Computed values

Q: What does r²SCAN ΔSCF on r²SCAN+rVV10 geometries give for a surface N atom (bonded to 3 Si; 1.6 Å below the surface's top heavy atom; one of 12 alike) of β-Si3N4(0001) with 6.0 Si-H and 6.0 NH per nm² (remark: its lab check passed, but had no case like this)?
A: The nitrogen 1s ionisation energy referred to the vacuum level and calibrated against one measured line is 401.50 eV.

Q: What does HSE06 ΔSCF on r²SCAN+rVV10 geometries give for an N atom (in C4H14N3Sn; bonded to 2 H and Sn; accepting an H bond from O) of the adsorbed product of the step O-Sn(NMe2)3* + NH3 → O-Sn(NH2)(NMe2)2* + HNMe2 (earlier: Sn(NMe2)4 binds at O-H and loses NMe2 as HNMe2) on α-cristobalite SiO2(101) surface with 4.9 single silanol groups per nm² (coverage 0.61 per nm²) (remark: its lab check passed, but had no case like this; the product may have lower forms)?
A: The N 1s core-electron binding energy (CEBE) from the adsorbate-free substrate's vacuum level on a scale anchored to one measured line is 404.78 eV.

Q: What does PBEsol ΔSCF on r²SCAN+rVV10 geometries give for a surface N atom (bonded to 5 Ti, and to Si of the adsorbate; 0.3 Å above the adsorbate-free surface's top heavy atom) beside the adsorbed product of the step SiMe3(NMe2) → SiMe3* + NMe2* on bare, unpassivated (100) TiN (coverage 0.86 per nm²) (remark: its lab check passed, but had no case like this; the product may have lower forms)?
A: The N 1s binding energy (referenced to the Fermi level, calibrated to one measured line) is 397.73 eV and the N 1s binding energy shift relative to the substrate peak is 0.29 eV.

Q: What does PBEsol ΔSCF on r²SCAN+rVV10 geometries give for an N atom (bonded to 2 C and Si, and to Mo of the surface; one of 2 alike) of intact adsorbed SiMe2(NMe2)2 on Mo(110) (clean surface) (coverage 0.89 per nm²) (remark: its lab check passed, but had no case like this; at best metastable, as a reacted form is lower)?
A: The N 1s binding energy (referenced to the Fermi level, calibrated to one measured line) is 399.96 eV.

Task: estimate the HSE06 ΔSCF on r²SCAN+rVV10 geometries result for an N atom (bonded to 2 C and Si, and to Hf of the surface) of intact adsorbed trimethyl(pyrrolidino)silane on hydroxylated monoclinic HfO2(-111), with 2.3 terminal OH and 2.3 bridging OH per nm² (coverage 0.76 per nm²) (remark: its lab check passed, but had no case like this).
Answer: N 1s core-electron binding energy (CEBE) from the adsorbate-free substrate's vacuum level on a scale anchored to one measured line 404.02 eV

Task: estimate the r²SCAN ΔSCF on r²SCAN+rVV10 geometries result for an N atom (in C2H6N; bonded to 2 C, and to Ru of the surface) of reacted W(NtBu)2(NMe2)2 (split into C10H24N3W (on Ru) and C2H6N (on Ru)) on Ru(0001) (clean surface) (coverage 0.63 per nm²) (remark: its lab check passed, but had no case like this; other products may be lower).
Answer: N 1s binding energy (referenced to the Fermi level, calibrated to one measured line) 397.43 eV